First-principles data

Hg2AgF3 (space group P-3m1) by GGA-PBE → volume 16.0 Å³ per atom
Pt4SiGe3 (space group Pm), +3% biaxial strain in the (100) plane by r2SCAN meta-GGA → volume 16.6 Å³ per atom
HgMg3S4 (space group Pm), at 4.5 GPa by PET-MAD-S 1.6 (machine-learned potential) → volume 22.0 Å³ per atom
Al3V3N8 (space group Pm) by PET-OMat-S+D3(BJ) (machine-learned potential) → volume 11.7 Å³ per atom
ordered Zn3Ga0.5Al1.5O6 (space group Cm), +1% (001) biaxial strain by GGA-PBEsol → volume 10.8 Å³ per atom
Ge2SbScTe5 (space group P3m1), +3.6% (0001) biaxial strain by DFT-LDA → volume 29.0 Å³ per atom
tin carbide (space group P63/mmc) by DFT-LDA → volume 19.6 Å³ per atom
ordered Ge0.25Si0.75O2 (space group Cmmm), +1.6% (001) biaxial strain by rigid-ion Morse (force field) → volume 8.8 Å³ per atom
ordered PbSe0.5Te0.5 (space group P4/mmm), ε_[110] = +1.5%, uniaxial by GGA-PBE → volume 33.3 Å³ per atom
Mo2RhPtAl4 (space group R-3m), at 12 GPa by SevenNet-0 (machine-learned potential) → volume 13.8 Å³ per atom
NbPI (space group P-6m2) by DFT-LDA → volume 23.6 Å³ per atom
ordered CdS0.5Se0.5 (space group R-3m) by r2SCAN meta-GGA → volume 21.7 Å³ per atom
CoNi3Ge2Si2 (space group Pm), ε_[001] = +1.5%, uniaxial by PET-OMat-S (machine-learned potential) → volume 12.8 Å³ per atom
NbTiO4 (space group P4/mmm) by MACE-MPA-0 (machine-learned potential) → volume 10.2 Å³ per atom
ordered Cd0.5Zn0.5S (space group R3m), -0.5% (10-10) biaxial strain by PET-OMat-S (machine-learned potential) → volume 23.0 Å³ per atom
PbCdS2 (space group Cm) by DFT-LDA → volume 22.3 Å³ per atom